Calculated properties

formula & symmetry & method & remark & formation energy [eV per atom] & experimental value \\
\hline
trigonal Hg3 Pb3 S4 Se2 & P3m1 & r²SCAN & - & -0.34 & - \\
orthorhombic C3 Ge2 Si5 & Imm2 & optB88-vdW & doubtful: it includes the strain energy of another functional's geometry & 0.16 & - \\
hexagonal cesium orthoborate & P6$_3$/m & r2SCAN+D3(BJ)-ATM & doubtful: it includes the strain energy of another functional's geometry & -2.07 & - \\
monoclinic As1 Nb3 P5 Ta2 V1 & Cm & r²SCAN & - & -0.97 & - \\
SnS2 & Fd-3m & r²SCAN & - & -0.51 & SnS2 (P-3m1): formation enthalpy -167 kJ/mol (298 K) \\
Zr6Ta3IrRh2 & Cmmm & LDA & doubtful: it includes the strain energy of another functional's geometry & -0.37 & - \\
rhombohedral K1 Sb1 Sn1 & R3m & PET-OMat-S+D3(BJ) (machine-learned potential) & - & -0.34 & - \\
monoclinic ordered Sr$_{2.5}$Ca$_{0.5}$Ag$_2$Zn & C2/m & HSE & - & -0.18 & - \\
monoclinic O6 Sr1 W2 & C2/m & GGA-PBEsol & - & -2.43 & - \\
tetragonal ordered Cd$_{0.2}$Zn$_{0.8}$S$_{0.2}$Te$_{0.8}$ & I$\bar{4}$ & HSE & - & -0.65 & - \\
Rh2Au3 & I4/mmm & WC & doubtful: it includes the strain energy of another functional's geometry & 0.22 & - \\
cubic As1 Ni1 Rh1 & F$\bar{4}$3m & r²SCAN & - & -0.35 & - \\